* tetragonal CGe₅ (I4̄m2), Hᵢ⁰ center, 30-atom cell: GGA-PBE near-Fermi-level density of states (DOS, window half-width ≈ 0.4 eV) 0.162 states/eV per atom
* WAlN2 (P3m1): GGA-PBE E_form -0.59 eV/atom
* (100)-oriented orthorhombic As₂Ba₂Cd surface (Cmc2₁), 4.6 Å film: WC electron affinity χ 1.40 eV
* orthorhombic C₃Ta₂Zr (Immm): GGA-PBE near-Fermi-level density of states (DOS, window half-width ≈ 0.4 eV) 0.287 states/eV per atom
* tetragonal B₅CLa (P4mm): GGA-PBE a-axis lattice constant 4.165 angstrom, cell parameter along the c axis 3.953 angstrom, crystal density 4.963 g cm⁻³, average nearest-neighbor distance 1.808 angstrom, smallest interatomic separation 1.554 angstrom
* 3R-tungsten disulphide (R3m), two-dimensional crystal, 2 layers: PET-OMat-S+D3(BJ) (machine-learned potential) cleaving energy 0.54 J/m^2
* orthorhombic Au₂Ca₃Hg₂Sr₃ (Amm2): GGA-PBEsol a-axis lattice constant 4.313 angstrom, lattice constant b 11.80 angstrom, cell parameter along the c axis 11.96 angstrom, crystal density 6.430 g cm⁻³, average nearest-neighbor distance 3.167 angstrom, average bond length from Hg to its 9 closest atoms 3.324 angstrom
* trigonal AuSScSe (P3m1), two-dimensional crystal, 1 layer: PBE+D3(BJ) average nearest-neighbor distance 2.475 angstrom, vertical height h between the lowest and highest atoms 3.488 angstrom, a-axis lattice constant 4.164 angstrom
* monoclinic AlN₃Sc₂ (P2₁/m), V_Sc⁰ center (site 1 of 2), 24-atom cell: r²SCAN mean radial displacement of the defect's first coordination shell (positive outward) 0.087 angstrom, displacement d_max of the most displaced host atom 0.182 angstrom
* Bi3Sb3Se2STe6, sheet: HSE06@PBE (remark: doubtful) electron affinity χ 3.84 eV
* PdAg3 (P-6m2), (11-20) surface, 8.4 Å film: r²SCAN average nearest-neighbor distance 2.756 angstrom, geometric slab thickness excluding atomic radii 7.041 angstrom, smallest interatomic separation 2.649 angstrom
* (001)-oriented B1 lanthanum monoantimonide surface, 16.4 Å film: GGA-PBE average nearest-neighbor distance 3.235 angstrom, geometric slab thickness excluding atomic radii 13.17 angstrom, smallest interatomic separation 3.180 angstrom
* FeNiB2 (Pmn21): PET-OMat-S (machine-learned potential) volume 7.9 Å³/atom
* trigonal AsGa₂N (P3m1): optB86b-vdW calculated band-gap energy 0.00 eV
* GeS₂Se₆Sn₃, two-dimensional crystal: PBEsol+D3 (remark: doubtful: it includes the strain energy of another functional's geometry) alloy formation energy referenced to the corresponding Sn₂SSe₃ and Ge₂SSe₃ sheets 10.31 meV per atom
* (100)-oriented β-gallia surface, 11.9 Å film: SevenNet-l3i5+D3(BJ) (machine-learned potential) E_surf 0.72 J/m^2
* orthorhombic HfO₈TiZr₂ (Cmmm), P_O center (next to 1 Hf and 2 Zr), 1 in 16: vdW-DF-C09 (remark: doubtful) calculated largest eigenvalue gap in the neighborhood of the Fermi level 0.547 eV
* Cs2SiAs2 (Ibam), neutral As-on-Si antisite, 30-atom cell: r²SCAN total spin magnetic moment of the cell 1 μ_B, largest on-site spin moment 0.090 μ_B
* Cl₁₈GeSi₂Zn₃, two-dimensional crystal: GGA-PBE (remark: doubtful: the cell and its end members may not have kept one structure) alloy formation energy referenced to the corresponding ZnGeCl₆ and ZnSiCl₆ sheets 0.038 meV per atom
* (100)-oriented BCT-zinc(II) oxide surface, 5.5 Å film: r²SCAN+D3(BJ) E_surf 0.87 J/m^2
* orthorhombic CGeSi₂ (Pmn2₁): GGA-PBEsol near-Fermi-level density of states (DOS, window half-width ≈ 0.4 eV) 0.130 states/eV per atom
* monoclinic O₈Si₂SnZr (Cm): RPBE (remark: doubtful: it includes the strain energy of another functional's geometry) mixing enthalpy with respect to Fmm2 ZrSi₃O₈ and Fmm2 ZrSn₃O₈ -8.305 meV per atom
* (100)-oriented orthorhombic NbO₅V surface (Pmn2₁), 5.6 Å film: r²SCAN calculated band-gap energy 2.44 eV
* (001)-oriented orthorhombic Pb₃SSe₂ surface (Immm), 19.2 Å film: PET-OMat-S (machine-learned potential) E_surf 0.32 J/m^2
* Al5P3As2 (Imm2), (100) surface, 5.9 Å film: GGA-PBE (remark: doubtful: it includes the strain energy of another functional's geometry) E_surf 0.86 J/m^2
* trigonal ordered WS₀.₂₅Se₁.₇₅ (P3m1): HSE06@PBE calculated largest eigenvalue gap in the neighborhood of the Fermi level 1.193 eV, calculated HOMO-LUMO energy gap ΔEHL 1.193 eV
* (100)-oriented monoclinic Se₅Te surface (C2), 15.8 Å film: GGA-PBEsol E_surf 0.37 J/m^2
* monoclinic S₄Se₂Sn₃ (C2/m), two-dimensional crystal, 2 layers: vdW-DF-C09 ionization potential 6.29 eV
* Heusler GaLiPd₂, V_Ga⁰ center, 32-atom cell, from the pure elements: AM05 (remark: doubtful: it includes the strain energy of another functional's geometry) energy of formation 2.46 eV
* (112̄0)-oriented rhombohedral CNVW surface (R3m), 9.1 Å film: GGA-PBE calculated band-gap energy 0.00 eV
* PdAs2 (Pa-3), Se substituting for As, 1 in 16: GGA-PBE near-Fermi-level density of states (DOS, window half-width ≈ 0.4 eV) 0.291 states/eV per atom
* monoclinic Al₂As₄Ga₃P (Cm): GFN1-xTB (tight binding) isotropic shear modulus μ (Hill approximation) 31.08 GPa, Young's modulus (Voigt–Reuss–Hill average) 79.97 GPa, highest Γ-point phonon frequency of the simulation cell 388.2 cm⁻¹